Simulation summary

With DFT (LDA), we obtain for Cd4SeS2Te (space group Pmm2) (remark: doubtful: the gap is so narrow that the bands may be inverted) a hole mass (harmonic mean over directions) of 0.136 m_e.
Calculations on Pb6S5Se (space group C2/m, No. 12) with DFT-PBE (remark: doubtful) yield a hole mass (harmonic mean over directions) of 0.110 m_e.
With PBE+D3(BJ), we obtain for a two-dimensional (2D) nanosheet of Bi2Sb4Te9 (space group C2/m, No. 12) (2 layers) a hole mass (harmonic mean over directions) of 0.288 m_e.
Calculations on a two-dimensional (2D) nanosheet of HfSn2S5Se (space group Cm, No. 8) (1 layer) with r2SCAN+D3(BJ) yield a hole mass (harmonic mean over directions) of 0.384 m_e.
Calculations on a sheet of BiSbTe3 (space group P2/m) (2 layers) with PBE+D3(BJ) yield a hole mass (harmonic mean over directions) of 0.196 m_e.
With DFT (LDA), we obtain for a two-dimensional (2D) nanosheet of ordered Sn0.375Ge0.625S0.375Se0.625 (space group Pm, No. 6) (1 layer) a hole mass (harmonic mean over directions) of 0.273 m_e.
With PBE+D3, we obtain for AlInBPAs2 (space group C2221, No. 20) a hole mass (harmonic mean over directions) of 0.179 m_e.
Calculations on Na2TeO3 (sodium tellurite) (space group P-3, No. 147) with DFT (LDA) yield a hole mass (harmonic mean over directions) of 3.298 m_e.
Calculations on ordered Mg1.5Zn0.5SnO4 (space group Pm, No. 6) with DFT-PBE yield a hole mass (harmonic mean over directions) of 3.642 m_e and an energy of mixing from Mg2SnO4 and Zn2SnO4 in the Pbam structure of 8.490 meV/atom.
Calculations on Cs2AgAuO2 (space group Fmmm, No. 69) with DFT-PBEsol (remark: doubtful) yield a hole mass (harmonic mean over directions) of 3.321 m_e.
Calculations on a sheet of BiSb3S2Te4 with TPSS (remark: doubtful) yield a hole mass (harmonic mean over directions) of 0.511 m_e.
With DFT-r2SCAN, we obtain for hexagonal perovskite rubidium nickel chloride (remark: doubtful) a hole mass (harmonic mean over directions) of 1.439 m_e.